{"formula": "non-crystalline SiCN hydrogenated to 39 at.% H (cell formula Si₃₆N₂₂C₂₈H₅₄)", "case": "reaction Si-H + HBr → Si-Br + H2 of one molecule with one Si-H bond, at one 1.5 Å bond picked for a low transition state, with the attacked Si bonded to 1 H, 1 N and 2 C, and the leaving H to 1 Si", "xc": "r2SCAN+rVV10", "remark": "the glass is a bond-switching model", "computed supercell bandgap at the Γ point prior to insertion of the molecule [eV]": 3.89, "computed band gap Eg of the simulation cell (Γ point, pre-reactive complex) [eV]": 3.95, "computed Eg (supercell, Γ, product state) [eV]": 3.85}
{"formula": "Si self-diffusion along the Σ5 (310)[001] symmetric tilt grain boundary in diamond-cubic Si", "case": "charge 0", "xc": "HSE06", "remark": "not checked against measurements", "formation energy E_f of the Si self-interstitial defect [eV]": 2.87}
{"formula": "Cu₂O(100) with 5.6 bridging OH/nm² (model of native copper oxide)", "case": "reaction O-H* + Ru(EtCp)(dmpd) → O-Ru(EtCp)* + Hdmpd (Ru(EtCp)(dmpd) = (2,4-dimethylpentadienyl)(ethylcyclopentadienyl)ruthenium), 1.43 nm² cell, gas at 10 Pa", "xc": "transition-state theory on HSE06-D3(BJ)//r2SCAN+rVV10", "remark": "r2SCAN+rVV10 missed its lab check on sticking probabilities; crowded by its periodic images; the saddle may be that of another motion", "lg(r_net / s⁻¹) per site, competing pathways excluded, T = 150 °C": -4.9, "lg(r_net / s⁻¹) per site, competing pathways excluded, T = 250 °C": -4.0, "lg(r_net / s⁻¹) per site, competing pathways excluded, T = 350 °C": -3.6, "lg(r_net / s⁻¹) per site, competing pathways excluded, T = 450 °C": -3.3}
{"formula": "amorphous SiO2 with 4.1 OH per nm²", "case": "reaction [C7H18NO2Si]* + Ru(tmm)(CO)3 → [C7H18NO2Si]Ru(tmm)(CO)2* + CO (Ru(tmm)(CO)3 = tricarbonyl(trimethylenemethane)ruthenium) at a full inhibitor layer of (3-aminopropyl)triethoxysilane (bound by APTES + H* → SiC7H18NO2* + C2H6O; 1.4 per nm²), 1.45 nm² cell, gas at 10 Pa", "xc": "transition-state theory on ωB97M-V//r2SCAN+rVV10", "remark": "not checked against measurements; an unconfirmed saddle; one patch of a glass that a learned potential made; other bonds change too; the slab has a lower form; with estimated vibrations", "Arrhenius activation energy Ea with the adsorbed state as initial state, T = 250 °C [eV]": 1.66, "log10 of the first-order rate constant for reaction of the adsorbed species, in s⁻¹, at 250 °C": -4.0, "log10 of the reverse rate constant in s⁻¹ at 250 °C": 2.9, "log10 of the reactive sticking coefficient at 250 °C": -16.3}
{"formula": "clean (0001) surface of ruthenium", "case": "reaction SiMe3Cl → C3H8ClSi* + H* (by C-H scission; SiMe3Cl = chlorotrimethylsilane), 1.01 nm² cell", "xc": "r2SCAN+rVV10", "remark": "not checked against measurements", "reaction energy to the adsorbed products relative to the separated reactants (annealed surface) [eV]": -1.57}
{"formula": "monolayer NbOCl₂ in the NbOI₂ structure", "case": "at +4% biaxial strain, uniform polarization reversal at fixed lattice", "xc": "PBEsol", "remark": "not checked against measurements", "switching barrier [meV per 8-atom cell]": 168.71}
{"formula": "an adatom of Ti on free-standing monolayer PdSe2 (pentagonal)", "xc": "rev-vdW-DF2", "remark": "not checked against measurements", "binding energy of the free neutral atom to the sheet (positive if bound) [eV]": 5.70}
{"formula": "dissociation step *CF₃CO → *CF₃ + *CO on N/Rh(111) with 4.0 N atoms per nm² already on the surface", "case": "1.01 nm² cell", "xc": "RPBE//rev-vdW-DF2", "remark": "not checked against measurements", "reaction energy at infinite separation of the adsorbed species [eV]": -0.89}
{"formula": "dissociation of adsorbed CH₃CHCH₂ into adsorbed CH₃CHCH and H on the N/Ti-terminated TiN(100) surface", "xc": "harmonic transition-state theory on r2SCAN+rVV10//rev-vdW-DF2", "remark": "the same calculation in rev-vdW-DF2 missed its lab check on barriers", "log10 of the forward rate coefficient in s⁻¹ at 200 °C": -1.7, "log10 of the forward rate coefficient in s⁻¹ at 300 °C": 0.9, "log10 of the forward rate coefficient in s⁻¹ at 400 °C": 2.6, "log10 of the reverse rate coefficient in s⁻¹ per surface site at 300 °C, for unit coverages of the reacting species": 7.2, "log10 γ at 300 °C, γ = reaction probability per gas-surface collision": -10.2}
{"formula": "fluorinated monoclinic HfO2(001), with 7.6 bridging F per nm²", "case": "etch step *HfF2 + *O + HF(g) + H2O(g) → *HfF2-F + *O-H + H2O(g) (HF splitting its H-F bond over HfF2 and O, with H2O as the proton's relay), 1.06 nm² cell", "xc": "rev-vdW-DF2//r2SCAN+rVV10", "remark": "not checked against measurements; the surface is metastable, as it has a lower form", "joint adsorption energy of both molecules prior to reaction, with negative values for bound states [eV]": -1.85, "energy change of reaction, separated reactants to products after desorption [eV]": -1.43, "reaction energy from the separated reactants to the adsorbed products, before desorption [eV]": -2.05, "desorption energy of the gaseous reaction product [eV]": 0.62}
{"formula": "fcc Cu(111)/Cl/hcp Ru(0001) interface (6.8 interlayer atoms/nm²)", "case": "listed from the bottom up, matched at 13:12 surface cells, strained by up to 1.4%, each crystal's close-packed rows turned from the last one's by 16°", "xc": "PBEsol", "remark": "the same calculation in r2SCAN missed its lab check; an idealized interface", "minimum work of separation [J/m^2]": 0.91}
{"formula": "dissociative (e,2e) ionization of gas-phase Co(OH)₂ to OH⁺ and neutral Co(OH)", "xc": "CCSD(T)//ωB97X-D3(BJ)", "remark": "not checked against measurements", "thermochemical threshold at 0 K [eV]": 17.43}
{"formula": "a-InGaZnO₄ cooled at a rate of 3 × 10¹² K/s", "case": "Zn atom (neighbours O at 1.95, 2.01, 2.06, 2.09 and 2.13 Å; nearest metal Ga at 2.97 Å; 4.4 Å from the defect) at interstitial H (charge 0; as H on metal; nearest metals Zn at 1.7 Å, Ga at 2.1 Å, Zn at 2.8 Å, Ga at 3.2 Å and In at 3.4 Å)", "xc": "LAK on r2SCAN geometries", "remark": "a learned potential made the glass; this form is never the stable one in HSE06", "s-like net spin within the atom's PAW radius [electrons]": 0.000, "on-site p spin magnetisation within the PAW radius [electrons]": 0.001, "atomic d spin population ρd within the PAW radius [electrons]": 0.008}
{"formula": "MoI₄ + BH₃ → MoHI₃ + BH₂I (gas-phase ligand exchange)", "xc": "CCSD(T)//ωB97X-D3(BJ)", "remark": "not checked against measurements", "heat of reaction ΔH at 298 K [kJ/mol]": 57.2}
{"formula": "TiCl₄ adsorbed on the Ti-precovered Si-terminated C54-TiSi₂(111) surface (17.6 Ti/nm²)", "case": "1.36 nm² cell", "xc": "rev-vdW-DF2", "remark": "this method missed its lab check on clean surfaces; it may split as it lands", "adsorption energy E_ads (negative = bound) [eV]": -5.90, "adsorption energy relative to that on the clean surface (positive = destabilized) [eV]": -5.13}
{"formula": "gaseous Ga(NHMe)", "case": "name: (methylamido)gallium", "xc": "ωB97X-D3(BJ)", "Hirshfeld atomic charge of Ga [e]": 0.22, "Hirshfeld charge on the methylamido ligand [e]": -0.22}
{"formula": "4H-SiC", "case": "Au replacing Si, 4H polytype, hexagonal (h) Si site, charge -1, 2 unpaired electrons, no free-carrier scattering, averaged over directions", "xc": "PBEsol (partly with r2SCAN force constants) + T-matrix and Boltzmann transport", "remark": "the same calculation in r2SCAN missed its lab check on dopants that give free carriers; the defect's scattering is probably a little low; leaves out scattering by the defect's spin or reorientation; from a small supercell, whose images affect the defect strongly; rough, as its distortion may be an artifact of one k-point; the force constants are rough; sensitive to a small gap between the defect's levels", "lattice thermal conductivity at 300 K for a defect concentration of 1 × 10¹⁷ cm⁻³ [W/mK]": 418, "lattice thermal conductivity κL (300 K, 1e18 defects/cm³) [W/mK]": 380, "lattice thermal conductivity at 300 K for a defect concentration of 1 × 10¹⁹ cm⁻³ [W/mK]": 257, "lattice heat conductivity for 1 × 10²⁰ defects per cubic centimetre at 300 K [W/mK]": 95.5}
{"formula": "amorphous multicomponent oxide with In, Ga and Zn cations in a mole ratio of 1:1:4", "case": "O atom (bonded to 1 Ga and 2 Zn; 2.89 Å from the defect) at interstitial H (charge +1; as a hydroxyl; nearest metals Ga at 2.5 Å, Zn at 2.5 Å, Zn at 2.6 Å, Zn at 2.7 Å and In at 2.8 Å)", "xc": "LAK on r2SCAN geometries", "remark": "such values missed their lab check; a learned potential made the glass", "oxygen-17 quadrupolar coupling C_Q [MHz]": 3.63}
{"formula": "bare Ir(111)", "case": "Br atom (in Br2Si; bonded to Si) of reacted SiBr4 (split into Br2Si (on Ir) and 2 × Br (on Ir)), coverage 0.98 per nm²", "xc": "RPBE ΔSCF on r2SCAN+rVV10 geometries", "remark": "not checked against measurements; other products may be lower", "chemical shift of the bromine 3d5/2 binding energy relative to bromine bonded to silicon in SiBr₄ vapour, corrected by adding the work function of the adsorbate-free surface [eV]": -1.92}
{"formula": "GaN in the flat-layer P6_3/mmc-type hexagonal structure (planarity imposed), with Mg on 16.7% and Si on 16.7% of cation sites", "case": "stress-free, one quasi-random Ga32Mg8Si8N48 cell", "xc": "r2SCAN", "remark": "the same calculation in HSE06 missed its lab check", "computed band-gap energy (counting any defect levels) [eV]": 1.9}
{"formula": "amorphous multicomponent oxide with In, Ga and Zn cations in a mole ratio of 1:3:2", "case": "Ga atom (bonded to 4 O at 1.84 to 1.86 Å), defect-free, quenched sample 2", "xc": "r2SCAN with semicore states", "remark": "such values missed their lab check; a learned potential made the glass", "⁷¹Ga quadrupolar coupling constant C_Q [MHz]": 14.7}
{"formula": "isolated neutral Br–Zr diatomic system", "case": "lowest electronic state found, relative to the separate atoms", "xc": "scalar-relativistic ωB97M-V", "remark": "not checked against measurements", "interaction energy at a separation of 2.2 Å [eV]": -3.512}
{"formula": "Σ75 (7-51)[11-2] symmetric tilt grain boundary in CsCl-type IrAl", "xc": "RPBE", "remark": "not checked against measurements", "work of separation into two free surfaces [J/m^2]": 2.42}
{"formula": "w-AlN", "case": "N antisite on the Al site, charge 0, atom: N with 3 N at 1.54 to 1.57 Å, part of the defect", "xc": "HSE06 ΔSCF on r2SCAN geometries", "remark": "such values missed their lab check", "ΔEB(N 1s) relative to the perfect crystal [eV]": 4.67}